Computed values

With r²SCAN+rVV10, we obtain for the reaction In(CO)* + 3 F* → In vacancy + InF3(CO)(g) at a top In atom (originally bonded to 6 F) on InF3(01-12) (1.17 nm² cell) (remark: not checked against measurements) a desorption energy (E_des) of the etch product of 4.84 eV.

Calculations on layered hexagonal (held flat) Al0.75Sc0.25N with Si on 6.25% of the cation sites and compensating vacancies on 2.08% of the cation sites (stress-free, one quasi-random Al32Sc12Si3N48 cell) with r²SCAN+rVV10 yield an effective CN of Al of 4.5, a mean bond length of aluminum atoms of 1.960 Å, an effective CN of Sc of 4.8, a mean bond length of scandium atoms of 2.099 Å, an effective CN of Si of 3.9 and a mean bond length of silicon atoms of 1.806 Å.

With rev-vdW-DF2//r²SCAN+rVV10, we obtain for the reaction O-H* + Mo(NMe2)4 → O-Mo(NMe2)3* + HNMe2 (Mo(NMe2)4 = tetrakis(dimethylamido)molybdenum) at a full inhibitor layer of (dimethylamino)trimethylsilane (bound by SiMe3(NMe2) + H* → SiC3H9* + C2H7N; 2.7 per nm²), less one molecule per cell, on a-Al2O3 with an OH site density of 7.2 sites/nm² (surface cell area 1.11 nm²) (remark: not checked against measurements; its electronic state is in doubt; one patch of a glass that a learned potential made; the slab has a lower form) a transition-state level, with the zero of energy at the separated reactants of 0.51 eV, an activation barrier relative to the adsorbed state of 1.28 eV and a shift of the transition-state energy by the inhibitor, inhibited less uninhibited surface, each at its best site of 1.40 eV.

Calculations on the reaction in which HO2⁻ in water oxidizes the silicon–silicon bond of the Si model cluster SiH2(OH)-SiH3 (3 more waters included explicitly, 1 mol dm⁻³ etchant, oxidation proceeds stepwise) with DLPNO-CCSD(T)/CBS//B3LYP-D4 plus ωB97M-V/SMD solvation (remark: this method missed its lab check) yield a Gibbs free energy barrier at 25 °C (largest rise from the reactants or any preceding minimum) of 30.3 kJ/mol and a log10 of the pseudo-first-order Eyring rate constant per bond in s⁻¹ at 25 °C and 1 mol/L etchant of 7.5.